Computed values

[HSE06 ΔSCF on r2SCAN geometries] bixbyite In2O3 [Ia-3], Ga on In's site, charge 0, on the In site with 6 O at 2.18 Å, atom: In with 6 O at 2.18 to 2.20 Å, 5.1 Å from the defect (remark: such values missed their lab check, which had only other elements): core-level In 3d binding-energy shift (relative to the same site in the perfect crystal) = 0.03 eV, core-level In 3d binding-energy shift (relative to the mean over In's sites in the perfect crystal) = -0.01 eV
[LAK ΔSCF on r2SCAN geometries] amorphous InGaZnO4, In atom (with a share of the trapped electrons; neighbours O at 2.08, 2.13 and 2.15 Å; nearest metal Ga at 2.66 Å; 4.68 Å from the defect) at interstitial H (charge -1; as a hydroxyl; nearest metals Zn at 2.4 Å, Zn at 2.4 Å, Zn at 2.5 Å, In at 2.7 Å and Ga at 2.8 Å) (remark: not checked against measurements; a learned potential made the glass; metals trap two of the electrons, and in HSE06 such forms are almost never as stable as charge +1; includes a lasting rearrangement of the glass; without the cell's charged background, about 0.2 eV higher per unit of positive charge): core-level In 3d binding-energy shift (relative to its element's mean in the defect-free film) = -0.29 eV
[HSE06 ΔSCF on r2SCAN geometries] a-In–Ga–Zn–O with cation ratio In:Ga:Zn = 2:1:1, metal with a share of the trapped electrons at an O vacancy (charge 0) (remark: not checked against measurements; a learned potential made the glass; some sites may ionize in a larger cell; some sites include a lasting rearrangement of the glass): core-level In 3d binding-energy shift (relative to its element's mean in the defect-free film, mean over 29 sites where that is In) = -0.31 eV, core-level In 3d binding-energy shift (relative to its element's mean in the defect-free film, lowest of 29 sites where that is In) = -1.03 eV, core-level In 3d binding-energy shift (relative to its element's mean in the defect-free film, highest of 29 sites where that is In) = 0.13 eV, scatter (1σ) of the core-level In 3d binding-energy shift (over 29 sites where that is In) = 0.28 eV, core-level In 3d binding-energy shift (relative to its element's mean in the defect-free film, mean over the 5 sites where it's bonded to 3 O) = -0.29 eV, core-level In 3d binding-energy shift (relative to its element's mean in the defect-free film, mean over the 16 sites where it's bonded to 4 O) = -0.23 eV